Compound & Symmetry & System & Functional & Remark & Result \\
\hline
Pd3Au3Sn2 & Pmm2, #25 & -2.4% biaxial strain in the (001) plane, other dimensions held & r2SCAN & doubtful & strain-induced change in total energy 20.55 meV/atom \\
ordered Sn0.2Ge0.4Si0.4 & R3m, #160 & -2.4% biaxial strain in the (0001) plane & GFN1-xTB (tight binding) & - & strain-induced change in total energy 9.739 meV/atom; average in-plane stress (tensile positive) -2.587 GPa \\
Ba2ZrTiO6 & P4/mmm, #123 & +1% uniaxial strain along [110] & MACE-MPA-0 (machine-learned potential) & - & strain-induced change in total energy 1.011 meV/atom; uniaxial tensile stress (negative in compression) 2.276 GPa \\
GeSi5N8 & Pm & +2.4% biaxial strain in the (010) plane & MACE-MPA-0 (machine-learned potential) & - & strain-induced change in total energy 18.87 meV/atom; average in-plane stress (tensile positive) 11.18 GPa \\
FeCo2Ni & Cmmm, #65 & -0.5% biaxial strain in the (001) plane & EAM (force field) & - & strain-induced change in total energy 0.359 meV/atom; average in-plane stress (tensile positive) -1.496 GPa \\
ordered ZnSe0.5Te0.5 & P2, #3 & -1.2% biaxial strain in the (100) plane & Stillinger-Weber (force field) & doubtful: it relaxed to a cell whose proportions differ from the given one's by over 8% & strain-induced change in total energy 2.827 meV/atom; average in-plane stress (tensile positive) -1.568 GPa \\
cubic ZrOS & - & +0.75% biaxial strain in the (001) plane & PET-OMAD-S (machine-learned potential) & - & strain-induced change in total energy 1.060 meV/atom; average in-plane stress (tensile positive) 1.497 GPa \\
Cd2SeTe & P-4m2 & -2.4% biaxial strain in the (001) plane, other dimensions held & PBE+SOC & - & strain-induced change in total energy 11.49 meV/atom; average in-plane stress (tensile positive) -2.504 GPa \\
Zn4ZrSb2As2 & P4/mmm, #123 & -1.5% biaxial strain in the (001) plane & PBE & doubtful & strain-induced change in total energy 3.784 meV/atom \\
Fe3CoB2 & Fmm2 & +2.4% uniaxial strain along [010] & MACE-MPA-0 (machine-learned potential) & - & strain-induced change in total energy 5.579 meV/atom; uniaxial tensile stress (negative in compression) 8.142 GPa \\
GeTiO4 & F-43m, #216 & -1.5% biaxial strain in the (001) plane & PBE & - & strain-induced change in total energy 2.480 meV/atom; average in-plane stress (tensile positive) -1.032 GPa \\
Cu4CoNiSn2 & Amm2, #38 & -2.4% uniaxial strain along [001] & SevenNet-l3i5 (machine-learned potential) & - & strain-induced change in total energy 2.626 meV/atom; uniaxial tensile stress (negative in compression) -2.596 GPa \\